DFT results

## LiCa2Mn2P3 in P63/mmc
r²SCAN results
bulk modulus B: 61 GPa

## Al2Ge2TeSe in R3m, (0001) surface
r2SCAN+rVV10 results
specific surface energy: 0.12 J/m²

## (10$\bar{1}$2)-oriented trigonal VRu$_3$Si$_2$ surface in P$\bar{3}$m1
r²SCAN results
E$_{vac}$ − E$_F$: 4.70 eV

## LaNiMn2N3 in Cmcm
PET-OMat, harmonic, on a structure that the potential relaxed and DFT didn't results
frequency of the softest zone-centre optic mode with a machine-learning interatomic potential (negative when imaginary): 26 cm-1
highest Γ-point phonon frequency without LO-TO splitting (machine-learning potential): 704 cm-1
lowest phonon frequency at cell-doubling wavevectors from a machine-learning potential (negative if imaginary): -128 cm-1
most negative phonon frequency (MLIP, 0 if no imaginary modes): -128 cm-1
MLIP maximum phonon frequency: 704 cm-1